Calculations on Ba2C3 [Pnnm] with revTPSS yield a hole effective mass (harmonic mean over directions) of 0.945 m₀.

Calculations on 3R-silver indium oxide (+1.2% shear strain between [11-20] and [0001]) with DFT-r2SCAN (remark: doubtful) yield a hole effective mass (harmonic mean over directions) of 1.198 m₀.

With DFT-r2SCAN, we obtain for Ag3 Au1 Hg2 O8 [P-1] (+2% uniaxial strain along [100], other dimensions held) a hole effective mass (harmonic mean over directions) of 3.513 m₀, an E(ε) − E(0) of 2.075 meV per atom and a stress along the uniaxial loading direction (positive for tension) of 2.958 GPa.

With DFT-PBEsol, we obtain for WZ aluminium arsenide (+1% uniaxial strain along [0001]) a hole effective mass (harmonic mean over directions) of 0.278 m₀, an E(ε) − E(0) of 0.912 meV per atom and a stress along the uniaxial loading direction (positive for tension) of 1.314 GPa.

With DFT (LDA), we obtain for AgCdPS4 [I-4] a hole effective mass (harmonic mean over directions) of 0.732 m₀.

With MVS, we obtain for Mg1 Se8 W5 [F-43m] (remark: doubtful) a hole effective mass (harmonic mean over directions) of 1.729 m₀.

Calculations on zinc-blende BeS [F-43m] (+1.5% biaxial strain in the (111) plane, other dimensions held) with optPBE-vdW yield a hole effective mass (harmonic mean over directions) of 0.514 m₀, an E(ε) − E(0) of 4.615 meV per atom and a mean in-plane stress (negative in compression) of 3.344 GPa.

With DFT-r2SCAN, we obtain for CuFeBr2I2 [P1] (remark: doubtful) a hole effective mass (harmonic mean over directions) of 1.833 m₀.

Calculations on an isolated sheet of Cl1 F1 Pb1 with DFT-PBEsol yield a hole effective mass (harmonic mean over directions) of 0.889 m₀ and an average in-plane Young's modulus of the sheet of 52.49 N/m.

With DFT-r2SCAN, we obtain for Al1 In1 Sb2 [R3m] (-2% biaxial strain in the (0001) plane) a hole effective mass (harmonic mean over directions) of 0.134 m₀, an E(ε) − E(0) of 8.904 meV per atom and a mean in-plane stress (negative in compression) of -2.277 GPa.

Calculations on Ag2 Ge1 S4 Sr1 [Pmn2_1] (+3% biaxial strain in the (100) plane) with DFT-PBEsol yield a hole effective mass (harmonic mean over directions) of 1.257 m₀, an E(ε) − E(0) of 3.546 meV per atom and a mean in-plane stress (negative in compression) of 0.843 GPa.

With TASK, we obtain for Cu1 Ga1 O6 Si2 [R3] (+2% biaxial strain in the (0001) plane) (remark: doubtful) a hole effective mass (harmonic mean over directions) of 4.654 m₀.

With DFT-PBEsol, we obtain for 2H-BaNiO3 [P63/mmc] (-1% biaxial strain in the (11-20) plane) a hole effective mass (harmonic mean over directions) of 1.987 m₀, an E(ε) − E(0) of 2.017 meV per atom and a mean in-plane stress (negative in compression) of -2.254 GPa.

With DFT-r2SCAN, we obtain for SrLaPSe [R3m] a hole effective mass (harmonic mean over directions) of 0.702 m₀.

Calculations on C10H6S2 [P-1] (at 1.5 GPa) with SCC-DFTB+LJ (tight binding) (remark: doubtful) yield a hole effective mass (harmonic mean over directions) of 7.958 m₀.

With rev-vdW-DF2, we obtain for Br3 Ge1 [R-3] (on the lattice of GeI3) a hole effective mass (harmonic mean over directions) of 2.410 m₀.

Calculations on Al1 K1 O6 Pb1 Sn1 [R3] with DFT-r2SCAN (remark: doubtful) yield a hole effective mass (harmonic mean over directions) of 3.580 m₀.

Calculations on Ba3 Mo1 O9 Y2 [P-3m1] with revTPSS yield a hole effective mass (harmonic mean over directions) of 1.228 m₀.

Calculations on Ge7 Si5 [Pm] with DFT-r2SCAN yield a hole effective mass (harmonic mean over directions) of 0.144 m₀.

With DFT-PBEsol, we obtain for Ba1 Pt1 S6 Te1 [P-31c] a hole effective mass (harmonic mean over directions) of 1.670 m₀ and a configurational energy (P312 ordering taken as zero) of 0.304 meV per atom.

With TASK, we obtain for Pb3 S5 Zn2 [I4/mmm] a hole effective mass (harmonic mean over directions) of 0.437 m₀.

With r²SCAN+D4, we obtain for Al2 As2 Ga1 P1 [Imm2] (+4.5% shear strain between [100] and [001]) a hole effective mass (harmonic mean over directions) of 0.270 m₀, an E(ε) − E(0) of 8.610 meV per atom and a tangential stress of 2.820 GPa.

Calculations on H4 Ni1 Sr2 [I4/mmm] with DFT-r2SCAN (remark: doubtful) yield a hole effective mass (harmonic mean over directions) of 0.438 m₀.

Calculations on Ga1 In7 S4 Se4 [P3m1] (at 0.5 GPa) with SCAN+rVV10 yield a hole effective mass (harmonic mean over directions) of 0.321 m₀.

With DFT-PBEsol, we obtain for Au1 Cu3 S2 [R32] (+4.5% uniaxial strain along [0001]) a hole effective mass (harmonic mean over directions) of 1.578 m₀, an E(ε) − E(0) of 5.964 meV per atom and a stress along the uniaxial loading direction (positive for tension) of 2.069 GPa.

Calculations on Al1 Ga3 O6 [R3] with GLLB-SC yield a hole effective mass (harmonic mean over directions) of 1.686 m₀.

With DFT-r2SCAN, we obtain for BaCaGeS4 [P21/m] (-3% uniaxial strain along [100], other dimensions held) a hole effective mass (harmonic mean over directions) of 0.765 m₀, an E(ε) − E(0) of 5.822 meV per atom and a stress along the uniaxial loading direction (positive for tension) of -2.351 GPa.

Calculations on BaPb2Te2Se [Immm] with DFT (LDA) (remark: doubtful) yield a hole effective mass (harmonic mean over directions) of 0.231 m₀.

Calculations on fcc Ar [Fm-3m] (at 4 GPa) with MS1 (remark: doubtful) yield a hole effective mass (harmonic mean over directions) of 1.647 m₀.

With DFT-r2SCAN, we obtain for wurtz-stannite AgCd2GaS4 (-1.2% uniaxial strain along [001]) a hole effective mass (harmonic mean over directions) of 0.524 m₀, an E(ε) − E(0) of 0.877 meV per atom and a stress along the uniaxial loading direction (positive for tension) of -0.883 GPa.

Calculations on Ga1 N4 Sc3 [Imm2] with DFT-PBEsol yield a hole effective mass (harmonic mean over directions) of 0.377 m₀.

With DFT-r2SCAN, we obtain for BaZrO3 [P21/m] (remark: doubtful) a hole effective mass (harmonic mean over directions) of 3.892 m₀.